Simulation summary

Se for Si in the film (site 2, with 1 Ge and 3 Si as neighbours) at a contact of amorphous Ti0.50(Si,Ge)0.50 on Si0.5Ge0.5, sample 7 / PET-MAD (a learned potential, unrelaxed) / segregation energy relative to the bulk: -1.34 eV
arsenic dopant replacing silicon at site 1 of atomic plane 4 (coordinated by 4 Si) at the interface between silicon and amorphous Ti$_{0.33}$Si$_{0.67}$, sample 4 / r2SCAN (VASP, relaxed) / segregation energy relative to the bulk: -0.41 eV / ΔSBH for electrons: -0.959 eV / volume increase due to the dopant: 0.342 Å^3
S in a void of the film (site 2, with 1 Ti, 2 Ge and 2 Si as neighbours) at a contact of amorphous Ti0.50(Si,Ge)0.50 on Si0.5Ge0.5, sample 5 / PET-MAD (a learned potential, unrelaxed) / segregation energy relative to the bulk: -0.045 eV
phosphorus dopant occupying germanium site 6, surrounded by 7 Ti, 1 Ge and 1 Si, in the film of an a-Ti$_{0.50}$(Si,Ge)0.50-on-Si$_{0.5}$Ge$_{0.5}$ contact (sample 4) / r2SCAN (VASP, unrelaxed) / segregation energy relative to the bulk: -1.17 eV / ΔSBH for electrons: -0.00676 eV
selenium incorporated in the film on the Si site surrounded by 6 Ti and 2 Si atoms (site 5) in wide sample 4 of silicon contacted with amorphous Ti$_{0.50}$Si$_{0.50}$ / HSE06 + spin-orbit coupling / segregation energy relative to the bulk: -2.05 eV / ΔSBH for electrons: 0.0464 eV
antimony atom replacing germanium at site 3 (atomic plane 2, 4 Si in the first coordination shell) in sample 15 of the junction between Si$_{0.5}$Ge$_{0.5}$ and amorphous Ti$_{0.50}$(Si,Ge)0.50 / r2SCAN (VASP, relaxed, spin orbit: False) / segregation energy relative to the bulk: -0.844 eV / ΔSBH for electrons: -0.446 eV / volume increase due to the dopant: 4.79 Å^3
sample 3 of the Si/amorphous Ti$_{0.33}$Si$_{0.67}$ junction with Sn in place of Si at site 1 of the film (neighbour shell of 4 Si) / PET-MAD (a learned potential, unrelaxed) / segregation energy relative to the bulk: -0.377 eV
C-for-Si substitution in layer 4 of a-Ti$_{0.33}$(Si,Ge)0.67/Si$_{0.5}$Ge$_{0.5}$ interface sample 4 (site 1, NN: 1 Ge + 3 Si) / r2SCAN (VASP, relaxed) / segregation energy relative to the bulk: 0.108 eV / ΔSBH for electrons: 0.0334 eV / volume increase due to the dopant: -14.0 Å^3
boron dopant replacing silicon at site 1 of atomic plane 3 (coordinated by 4 Si) at the interface between silicon and amorphous Ti$_{0.50}$Si$_{0.50}$, sample 15 / r2SCAN (our DFT code, unrelaxed) / segregation energy relative to the bulk: -0.437 eV / ΔSBH for electrons: 0.489 eV
indium dopant replacing silicon at site 4 of atomic plane 4 (coordinated by 4 Si) at the interface between silicon and amorphous Ti$_{0.50}$Si$_{0.50}$, sample 3 / r2SCAN (VASP, relaxed, k points: 4, spin orbit: False) / segregation energy relative to the bulk: -0.878 eV / ΔSBH for electrons: 0.554 eV / volume increase due to the dopant: 8.72 Å^3
B replacing Ge in layer 1 at an amorphous Ti$_{0.50}$(Si,Ge)0.50 contact to Si$_{0.5}$Ge$_{0.5}$ (sample 17, site 3, nearest neighbours: 1 Ti, 2 Ge, 2 Si) / PET-MAD (a learned potential, unrelaxed) / segregation energy relative to the bulk: -0.0626 eV
P substituting for Si in atomic layer 1 of the interface between amorphous Ti$_{0.50}$Si$_{0.50}$ and Si (site 3, coordinated by 4 Ti and 2 Si, sample 7) / HSE06 + spin-orbit coupling / segregation energy relative to the bulk: -1.42 eV / ΔSBH for electrons: -0.0613 eV
Al for Si in plane 2 (site 2, with 1 Ti and 4 Si as neighbours) at a contact of amorphous Ti0.50Si0.50 on Si, sample 7 / HSE06 + spin-orbit coupling / segregation energy relative to the bulk: -1.06 eV / ΔSBH for electrons: 0.241 eV
Sn replacing Ge in layer 2 at an amorphous Ti$_{0.33}$(Si,Ge)0.67 contact to Si$_{0.5}$Ge$_{0.5}$ (sample 4, site 4, nearest neighbours: 1 Ti, 3 Ge, 1 Si) / PET-MAD (a learned potential, unrelaxed) / segregation energy relative to the bulk: -0.021 eV
Ga-for-Si substitution in layer 3 of a-Ni$_{0.50}$(Si,Ge)0.50/Si$_{0.5}$Ge$_{0.5}$ interface sample 1 (site 1, NN: 2 Ge + 2 Si) / PET-MAD (a learned potential, unrelaxed) / segregation energy relative to the bulk: 0.0609 eV
P for Si in plane 4 (site 2, with 4 Si as neighbours) at a contact of amorphous Co0.50Si0.50 on Si, sample 1 / HSE06 + spin-orbit coupling / segregation energy relative to the bulk: -0.762 eV / ΔSBH for electrons: -0.660 eV